Computed values

According to r2SCAN on HSE06 geometries, Al on the N site in wurtzite aluminum nitride [P6_3mc] (charge +1, spin 3/2, about C3v symmetry, nucleus: Al with 4 Al at 2.37 to 2.39 Å, part of the defect and with the most spin) (remark: the isotropic part lacks core polarization) has an isotropic hyperfine parameter a for ²⁷Al of 94.1 MHz and a ²⁷Al dipolar hyperfine coupling b (A∥ = a_iso + 2b) of -1.33 MHz.
At the HSE06 level, a Cr dopant on an Al site in α-aluminium oxide [R-3c] (charge 0, spin 3/2, about C3 symmetry, nucleus: Al with 6 O at 1.85 to 1.99 Å, 2.64 Å from the atom with the most spin) (remark: the isotropic part lacks core polarization) shows an isotropic hyperfine parameter a for ²⁷Al of 0.48 MHz and a ²⁷Al dipolar hyperfine coupling b (A∥ = a_iso + 2b) of 0.96 MHz.